Calculated properties

r2SCAN on r2SCAN+rVV10 geometries gives a surface Ru atom (bonded to 9 Ru, and to N and C of the adsorbate; 0.1 Å above the adsorbate-free surface's top heavy atom; one of 2 alike) beside intact adsorbed 1,2,4-triazole on pristine Ru(0001) (surface concentration Γ = 0.99 nm⁻²) a net Bader charge of the ruthenium atom in the ground state of 0.12 e, a Bader charge of Ru with the core hole (hole charge included) of -0.17 e and a difference between the highest and lowest initial-state Ru 3d5/2 shifts of like atoms of 0.07 eV.